1. Y4Cu3In in Pmm2: r2SCAN number of electrons in occupied 5p states per In atom 2.6, centroid of the occupied In 5p PDOS (E$_{F}$ = 0) -1.88 eV
2. BaAg$_{3}$In$_{2}$ in Cmcm, #63: r2SCAN number of electrons in occupied 5p states per In atom 2.7, centroid of the occupied In 5p PDOS (E$_{F}$ = 0) -2.73 eV
3. Rb2(H3PO4)(SeO4) in Pc: r2SCAN number of electrons in occupied 4p states per Rb atom 6.0, centroid of the occupied Rb 4p PDOS (E$_{VBM}$ = 0) -7.76 eV, number of electrons in occupied 1s states per H atom 0.4, centroid of the occupied H 1s PDOS (E$_{VBM}$ = 0) -7.49 eV, number of electrons in occupied 3p states per P atom 1.1, centroid of the occupied P 3p PDOS (E$_{VBM}$ = 0) -5.34 eV
4. KNiCl$_{3}$ in P6$_{3}$cm, #185: r2SCAN+U number of electrons in occupied 3p states per K atom 6.0, centroid of the occupied K 3p PDOS (E$_{VBM}$ = 0) -11.81 eV, number of electrons in occupied 3d states per Ni atom 8.3, centroid of the occupied Ni 3d PDOS (E$_{VBM}$ = 0) -2.92 eV, number of electrons in occupied 3p states per Cl atom 5.6, centroid of the occupied Cl 3p PDOS (E$_{VBM}$ = 0) -1.67 eV